Task: estimate the r²SCAN+rVV10 result for a gain peak (mostly the O-H stretch of weakly hydrogen-bonded OH bonded to Si; the lower in wavenumber of 2 such) in the infrared difference spectrum (after less before, reacting groups only, field normal to the surface, 20 cm-1 line width) of the step O-MoCl4* + BEt3 → O-MoEtCl3* + BEt2Cl (earlier: MoCl5 binds at O-H and loses Cl as HCl) on hydroxylated α-cristobalite SiO2(101) (single silanols, 4.9 OH/nm²) (1.6 nm² surface cell) (remark: such values missed their lab check in r2SCAN+rVV10; the product may have lower forms).
Answer: harmonic wavenumber 3721 cm-1